Calculated properties

bare Co(0001), ordered monolayer of the carboxylic acid C3H6O2 (R-COOH → RCOO* + ½ H2, R = ethyl), 3.81 molecules per nm², 1 per cell
functional: BEEF-vdW on rev-vdW-DF2 geometries
remark: not checked against measurements; uncertain by about 0.2 μB
m$_{spin}$(coated FM slab) − m$_{spin}$(uncoated FM slab): 0.0 μB per molecule